{"compound": "tetragonal tin monoxide", "system": "Ta interstitial migration, +2 charge state, unpaired electrons: 1", "method": "r2SCAN meta-GGA", "remark": "r2SCAN's barrier changed by +0.33 eV from the smaller supercell to the larger, so it may not be converged in the cell's size; In r2SCAN a form with the displaced host atom further from the guest, or the host further rearranged, lies up to 0.5 eV below the lowest compact form", "E_m in the (0 0 1) plane [eV]": 1.92}
{"compound": "Zn0.857Mg0.143V2O6", "space_group": "C2/m, no. 12", "system": "substitutionally disordered alloy", "method": "HSE06 hybrid DFT", "calculated SOC-corrected band gap [eV]": 3.86, "calculated minimum direct band gap [eV]": 3.90, "calculated band gap bowing parameter [eV]": 0.07}
{"compound": "BaLa2NiO5(100) surface", "space_group": "Immm, no. 71", "system": "BaLa2NiO5 termination above BaLa2NiO5, from the bulk band edges", "method": "HSE06 hybrid DFT", "valence band maximum below the vacuum level [eV]": 4.32}
{"compound": "wolframite-type scandium niobate", "space_group": "P2/c, no. 13", "system": "W_Nb", "method": "HSE06 hybrid DFT", "ε(+/0) − E_v [eV]": 4.00, "E_c − ε(+/0) [eV]": 1.21, "ε(2-/3-) − E_v [eV]": 4.92, "E_c − ε(2-/3-) [eV]": 0.29}
{"compound": "Mg2RhPd", "space_group": "Fm-3m", "system": "Pd and Rh on each other's sites, charge: 0", "method": "r2SCAN meta-GGA", "total energy change on exchanging the positions of two nearby atoms [eV]": 0.02}
{"compound": "uranium diarsenide (UAs2)", "space_group": "P4/nmm, no. 129", "system": "(100)-oriented surface, UAs2 termination above UAs2", "method": "r2SCAN meta-GGA", "mean of the two principal surface stresses (tension positive) [N/m]": 0.9}
{"compound": "Rh2O3(II)-type gallium oxide", "system": "Zn_Ga", "method": "r2SCAN with HSE06 band edges", "number of unpaired electrons (q = +2)": 1, "number of unpaired electrons (q = +1)": 0.00, "number of unpaired electrons (q = 0)": 1, "number of unpaired electrons (q = -1)": 0.00}
{"compound": "Cu3(AsO4)2", "space_group": "P-1", "system": "(001) surface, ending in 2 O over Cu, from the bulk band edges", "method": "HSE06 hybrid DFT", "electron affinity (EA) [eV]": 4.25}